Calculated properties

Compound  Symmetry  Method  Remark  Result
Ba2MgPd3Sn4  #115  r2SCAN meta-GGA  -  nearest neighbours (Pd–Sn) 2.73 Å; nearest neighbours (Mg–Sn) 2.83 Å; nearest neighbours (Ba–Sn) 3.60 Å
K2BO3  #194  HSE06 hybrid DFT  -  theoretical band gap 2.04 eV
LiCuO  #139  r2SCAN meta-GGA  -  hole mass (in the ab plane) 3.2 m_e; hole mass (along c) 3.6 m_e
YbCrMnP2  #119  r2SCAN meta-GGA  -  wavelength (dip in reflectance) 480 nm; reflectance (dip in reflectance) 39 %
Rb2Sc2UTe6  #12  r2SCAN+rVV10  -  field gradient Vzz (Rb) -3.71 ×10²¹ V/m²; field gradient's asymmetry (Rb) 0.15; quadrupole coupling size (Rb) 12.0 MHz; highest NQR line (Rb) 6.00 MHz; field gradient Vzz (Sc) -0.34 ×10²¹ V/m²; field gradient's asymmetry (Sc) 0.11
C26H14F4I2N6  #2  r2SCAN+rVV10  -  elastic constant (C24) 4.1 GPa; elastic constant (C25) 1.1 GPa; elastic constant (C26) 0.1 GPa; elastic constant (C34) 1.6 GPa; elastic constant (C35) -3.0 GPa; elastic constant (C36) -2.2 GPa
Ti2PdAu  #123  r2SCAN meta-GGA  -  unscreened plasma energy of free electrons 4.93 eV; least unscreened plasma energy over polarisations 4.81 eV; lowest plasmon 11.21 eV; plasmonic quality −ε1/ε2 at 633 nm 0.27; sunlight absorbed by an opaque piece 38 %; daylight through a 10 nm film 30 %
Fr3Te2Se2  P-1  r2SCAN+rVV10  -  mean Bader basin volume (Fr) 44.6 Å³; mean Bader basin volume (Te) 49.4 Å³; mean Bader basin volume (Se) 40.3 Å³
Rb3Pb2PaS6  #12  r2SCAN+rVV10  -  hole mass (along a) 0.64 m_e; hole mass (along b) 0.71 m_e; hole mass (normal to the ab plane) 36 m_e
Ce2Pt9Al16  Immm  r2SCAN meta-GGA  -  nearest neighbours (Pt–Al) 2.49 Å; nearest neighbours (Ce–Pt) 3.28 Å
Ti3Nb2Pt  #65  r2SCAN meta-GGA  -  mean Bader basin volume (Ti) 11.1 Å³; mean Bader basin volume (Nb) 20.6 Å³; mean Bader basin volume (Pt) 24.3 Å³
Cs2Tl2SnBr6  #12  r2SCAN+rVV10  -  hole mass (at 4° from [101]) 0.78 m_e; hole mass (along b) 3.5 m_e; hole mass (at 9° from [10−1]) 13 m_e
Sr8Bi2Sb3  #65  r2SCAN+rVV10  -  net spin moment (with spin-orbit coupling) 0.66 μB per formula unit
TiTaSi2As2  #99  r2SCAN meta-GGA  metallic, and in good metals electrons carry most of the heat  electronic thermal conductivity by Wiedemann Franz at 300 K 29 W/(m K); bulk over shear modulus 1.48; longitudinal sound speed 6.17 km/s; transverse sound speed 3.68 km/s; mean sound speed 4.07 km/s; Debye temperature 483 K; minimum lattice thermal conductivity 1.2 W/(m K)
Pd2ZrSb  #194  r2SCAN meta-GGA  -  energy of formation -0.72 eV per atom
Cu2Ag3Zn7  #10  r2SCAN meta-GGA  -  resistivity times mean free path along worst axis 15.4 ×10⁻¹⁶ Ω m²